* MgRb2SiTe4 (I-42m): BLYP (remark: without LO-TO splitting) highest-frequency Γ mode without LO–TO splitting 324 cm-1
* Ag3Pt (Pm-3m), +2% uniaxial strain along [001], other dimensions held: MACE-MPA-0 (machine-learned potential) lowest optical phonon frequency at Γ (imaginary shown as negative) 91.51 cm-1
* SbSO3F (P2_1/m): r²SCAN average volume per atom 16.7 Å^3/atom
* AgAuNi2 (Fm-3m), on the lattice of Ni2AuSn: MACE-MPA-0 (machine-learned potential) lowest optical phonon frequency at Γ (imaginary shown as negative) 108.7 cm-1
* BaS2O6 (R3), on the lattice of CaS2O6: DD-r2SCANH+SOC theoretical electronic band gap 9.77 eV
* NiFeHfSi2 (I-4m2), -1.6% uniaxial strain along [001]: N12-SX theoretical electronic band gap 0.00 eV
* ScBaGeF (P4/nmm), -1% biaxial strain in the (110) plane: WC elastic strain energy 1.455 meV/atom, mean biaxial stress (tension positive) -0.851 GPa
* BiTa5 (Cmmm): HSE DOS near E_F (about ±0.4 eV) 0.501 states/eV per atom, maximum zone-centre vibrational frequency of the computational cell 192.6 cm-1
* Mo6W (R-3m): r2SCAN+D3(BJ) DOS near E_F (about ±0.2 eV) 0.541 states/eV per atom
* GaB2P2Sb (P3m1): HSE conduction-band effective mass 0.32 mₑ
* NaRbTa2S4 (P-3m1): GGA-PBEsol conduction-band effective mass 0.84 mₑ
* ordered Ge0.625Si0.375 (Cm), +2% biaxial strain in the (010) plane: Tersoff (force field) (remark: without LO-TO splitting) highest-frequency Γ mode without LO–TO splitting 429 cm-1
* Mn2ZrO6 (P-31m): MACE-MPA-0 (machine-learned potential) (remark: not the ground state) average volume per atom 10.9 Å^3/atom
* CoCu2Br4 (I-42m): PBEsol+U total magnetic moment per atom 0.43 μB/atom
* YMg5 (Cmmm): HSE12s lowest optical phonon frequency at Γ (imaginary shown as negative) 139.5 cm-1
* Zr5RuAl4 (P4/mmm): MS-PBEl (remark: doubtful: it includes the strain energy of another functional's geometry) ΔH_f -0.46 eV atom⁻¹
* Zn2CsBO3Cl2 (R32), -1% biaxial strain in the (0001) plane: RS-DDH theoretical lowest direct bandgap 8.082 eV
* HgAg2Cl2Br2 (C2), +2.25% shear strain between [001] and [010]: DD-PBE0 theoretical electronic band gap 3.30 eV
* Na2H2ClF3 (Pm): MACE-MPA-0 (machine-learned potential) average volume per atom 15.3 Å^3/atom
* K2Li2PbO4 (C2/m): r²SCAN (remark: doubtful) harmonic mean of the directional hole effective masses 2.915 mₑ
* ordered Ga0.5Al0.5As (Pmc2_1): PET-MAD-S 1.6+D3(BJ) (machine-learned potential) ΔH_f -0.51 eV atom⁻¹
* PdCu2Sn2 (P-6m2): HSE03 DOS near E_F (about ±0.2 eV) 0.228 states/eV per atom
* La2ScInO6 (R-3): HSE theoretical electronic band gap 6.01 eV
* Cu2HgSiS4 (I-42m): GAM (remark: doubtful) harmonic mean of the directional hole effective masses 0.590 mₑ